{"formula": "Ta3N5 with an amorphous structure", "case": "reaction Ta-N + NH3 → Ta-NH2 + H-N of one molecule with one Ta-N bond, mean over 3 typical bonds", "xc": "rev-vdW-DF2 on r2SCAN+rVV10 geometries", "remark": "the same calculation in r2SCAN+rVV10 missed its lab check on reaction energies; a learned potential made the glass; the search is unsure in glasses with a metal; at some sites the attacked bond doesn't fully break; at some sites the search may have missed a lower form", "reaction energy (from the free gas and the empty glass, negative if favourable) [eV]": 1.36}
{"formula": "SiH3OCH3* dissociation to CH3O* and SiH3* on the Si termination of ZrSi2(021) (c < a < b setting)", "xc": "r2SCAN+rVV10//rev-vdW-DF2", "remark": "not checked against measurements", "reaction energy (each species adsorbed separately) [eV]": -1.26}
{"formula": "the reaction C2* → 2 C* on Ru/Si-terminated CsCl-type RuSi(110) precovered with 12.3 Si per nm²", "case": "0.97 nm² cell", "xc": "r2SCAN+rVV10//rev-vdW-DF2", "remark": "not checked against measurements; the surface itself rearranges", "reaction energy (each species adsorbed separately) [eV]": -0.05}
{"formula": "Nb2O5 with an amorphous structure", "case": "reaction Nb-O + NH3 → Nb-NH2 + H-O of one molecule with one Nb-O bond, mean over 3 typical bonds", "xc": "r2SCAN on r2SCAN+rVV10 geometries", "remark": "the same calculation in r2SCAN+rVV10 missed its lab check on reaction energies; a learned potential made the glass; the search is unsure in glasses with a metal; at some sites the attacked bond doesn't fully break", "reaction energy (from the free gas and the empty glass, negative if favourable) [eV]": 0.65}
{"formula": "pristine Co(0001) surface", "case": "reaction Cl* + SiH3* → SiH3Cl (ligand's removal by a reducing agent's fragment; following SiH3Cl → SiH3* + Cl*; the grafted Si is bonded to three Co of the surface), 0.84 nm² cell", "xc": "RPBE//r2SCAN+rVV10", "remark": "not checked against measurements", "reaction energy (to the separated products) [eV]": 1.20}
{"formula": "GeSe2 with an amorphous structure", "case": "reaction Se-Se + CH3OH → Se-OCH3 + H-Se of one molecule with one Se-Se bond, at one 2.35 Å bond picked as typical, with the attacked Se bonded to 1 Se and 1 Ge, and the leaving Se to 1 Se and 1 Ge at an angle of 100° to the bond", "xc": "r2SCAN on r2SCAN+rVV10 geometries", "remark": "the same calculation in r2SCAN+rVV10 missed its lab check on reaction energies; a learned potential made the glass", "reaction energy (from the free gas and the empty glass, negative if favourable) [eV]": 1.46}
{"formula": "OH-terminated amorphous SiO2 (4.1 OH nm⁻²)", "case": "reaction O-H* + O-B(OiPr)2* → (O)2B(OiPr)* + iPrOH (later ligand exchange; following O-H* + B(OiPr)3 → O-B(OiPr)2* + iPrOH; the grafted B is bonded to one O of the surface), 1.45 nm² cell", "xc": "r2SCAN+rVV10", "remark": "not checked against measurements; one patch of a glass that a learned potential made", "reaction energy (to the separated products) [eV]": 1.09, "reaction energy (to the separated products, at the best site found) [eV]": 1.03, "reaction energy (to the adsorbed products, before desorption) [eV]": 0.59, "desorption energy of the gaseous product [eV]": 0.49}
{"formula": "reaction Al(N(CH3)2)2I* → Al(N(CH3)2)2* + I* on Al/Cu-terminated θ-CuAl2(101)", "xc": "optB88-vdW//rev-vdW-DF2", "remark": "this method puts whole depositions too far uphill", "reaction energy (each species adsorbed separately) [eV]": 0.35}
{"formula": "amorphous ZrO2", "case": "reaction Zr-O + HBr → Zr-Br + H-O of one molecule with one Zr-O bond, at one 2.05 Å bond picked as typical, with the attacked Zr bonded to 7 O, and the leaving O to 3 Zr at angles of 98° and 140° to the bond", "xc": "r2SCAN+rVV10", "remark": "this method missed its lab check on reaction energies; a learned potential made the glass; other bonds change too; the search is unsure in glasses with a metal; the molecule falls apart with no barrier; the attacked bond doesn't fully break; includes a lasting rearrangement of the glass", "reaction energy (from the free gas and the empty glass, negative if favourable) [eV]": 2.04}
{"formula": "reaction Ni(tmeda)(C2H5)Cl* → Ni(tmeda)(C2H4)Cl* + H* on Ni(111)", "case": "tmeda: tetramethylethylenediamine", "xc": "rev-vdW-DF2", "remark": "this method puts whole depositions too far uphill", "reaction energy (each species adsorbed separately) [eV]": -0.43}
{"formula": "the reaction H2O* + Cl* → HCl* + OH* on Ni/Si-terminated NiSi(010) (axes b < a < c)", "xc": "rev-vdW-DF2", "remark": "not checked against measurements", "reaction energy (each species adsorbed separately) [eV]": 0.51}
{"formula": "the reaction CoH(PF3)4* → Co(PF3)4* + H* on Co/Si-terminated CoSi(100) precovered with 5.1 P per nm²", "case": "1.56 nm² cell", "xc": "optB88-vdW//rev-vdW-DF2", "remark": "this method puts whole depositions too far uphill; the surface itself rearranges", "reaction energy (each species adsorbed separately) [eV]": 0.41}
{"formula": "reaction cyclo[CH2CHCHCHCHCH]* → C6H6* + H* on Si/Ti-terminated Ti5Si3(0001)", "xc": "optB88-vdW//rev-vdW-DF2", "remark": "not checked against measurements; the program warned about an electronic state", "reaction energy (each species adsorbed separately) [eV]": -1.30}
{"formula": "bare anatase TiO2(001)", "case": "etch step *Ti + *OH + HBr(g) → *Ti-Br + H2O(g) (HBr turning OH into H2O; once the site has reacted with 1 HBr), 1.28 nm² cell", "xc": "HSE06-D3(BJ)//r2SCAN+rVV10", "remark": "not checked against measurements; the surface is metastable, as it has a lower form", "reaction energy (from the separated reactants to the separated products) [eV]": -0.32}
{"formula": "CH3CCCCH2* → CH3CC* + CH2C* step on a mixed Al/Rh-terminated RhAl(110) slab carrying 4.9 co-adsorbed AlCl per nm²", "case": "1.01 nm² cell", "xc": "RPBE//rev-vdW-DF2", "remark": "not checked against measurements; an adsorbed state may be short-lived", "reaction energy (each species adsorbed separately) [eV]": -0.02}
{"formula": "La2Si2O7 with an amorphous structure", "case": "reaction Si-O + NH3 → Si-NH2 + H-O of one molecule with one Si-O bond, at one 1.64 Å bond picked for a low product, with the attacked Si bonded to 4 O, and the leaving O to 1 Si and 2 La at angles of 86° and 165° to the bond", "xc": "r2SCAN on r2SCAN+rVV10 geometries", "remark": "the same calculation in r2SCAN+rVV10 missed its lab check on reaction energies; a learned potential made the glass; other bonds change too; the search is unsure in glasses with a metal", "reaction energy (from the free gas and the empty glass, negative if favourable) [eV]": 0.01}
{"formula": "GaN(0001) with every top Ga atom capped, three in four by OH and one in four by H2O", "case": "reaction O-H* + Ti(NMe2)4 → O-Ti(NMe2)3* + HNMe2 (first ligand exchange), 1.05 nm² cell", "xc": "RPBE//r2SCAN+rVV10", "remark": "not checked against measurements; other bonds change too; the polar slab has an unscreened field", "reaction energy (from the separated reactants to the separated products) [eV]": -0.59, "reaction energy (from the separated reactants to the adsorbed products, before desorption) [eV]": 1.07}
{"formula": "the reaction SiHI* → SiI* + H* on Si/Ti-terminated C54-TiSi2(131) (axes a < b < c)", "xc": "optB88-vdW//rev-vdW-DF2", "remark": "not checked against measurements", "reaction energy (each species adsorbed separately) [eV]": -0.04}
{"formula": "elementary step AlF2* + * → AlF* + F* on Pt(111)", "xc": "RPBE//rev-vdW-DF2", "remark": "this method puts whole depositions too far uphill", "reaction energy (each species adsorbed separately) [eV]": 1.51}
{"formula": "surface step Rh(CH2CHCH2)3* + O* → Rh(CH2CHCH2)2* + CH2CHCH2O* on the (111) face of rhodium", "xc": "r2SCAN+rVV10//rev-vdW-DF2", "remark": "this method puts whole depositions too far uphill; the slab's lower magnetic state isn't used", "reaction energy (each species adsorbed separately) [eV]": -1.41}
{"formula": "porous organosilicate glass (SiCOH) with two methyl groups to three Si (modelled as Si27C18O45H54)", "case": "reaction Si-CH3 + H2S → Si-SH + CH4 of one molecule with one Si-CH3 bond, at one 1.84 Å bond picked for a low product, with the attacked Si bonded to 3 O and 1 C, and the leaving C to 3 H and 1 Si at angles of 109°, 111° and 113° to the bond", "xc": "PBE0-D3(BJ) on r2SCAN+rVV10 geometries", "remark": "the same calculation in r2SCAN+rVV10 missed its lab check on reaction energies; the glass is a bond-switching model", "reaction energy (from the free gas and the empty glass, with the by-product removed to the gas, negative if favourable) [eV]": -0.74}
{"formula": "methyl-terminated OSG (SiCOH) with Me/Si ≈ 0.33 (Si30C10O55H30 cell)", "case": "reaction Si-O + HBr → Si-Br + H-O of one molecule with one Si-O bond, at one 1.65 Å bond picked for a low transition state, with the attacked Si bonded to 3 O and 1 C, and the leaving O to 2 Si at an angle of 122° to the bond", "xc": "r2SCAN on r2SCAN+rVV10 geometries", "remark": "the same calculation in r2SCAN+rVV10 missed its lab check on reaction energies; the glass is a bond-switching model", "reaction energy (from the free gas and the empty glass, negative if favourable) [eV]": 0.50}
{"formula": "bond-breaking step HCOOH* → COOH* + hydrogen adatom on molybdenum (321) with a preadsorbed N(CH3)2 density of 3.6 nm⁻²", "case": "1.11 nm² cell", "xc": "r2SCAN+rVV10//rev-vdW-DF2", "remark": "not checked against measurements", "reaction energy (each species adsorbed separately) [eV]": -0.98}
{"formula": "reaction NH* → H* + N* on Sc/Si-terminated ScSi(010) (axes c < a < b)", "xc": "optB88-vdW//rev-vdW-DF2", "remark": "not checked against measurements", "reaction energy (each species adsorbed separately) [eV]": -0.11}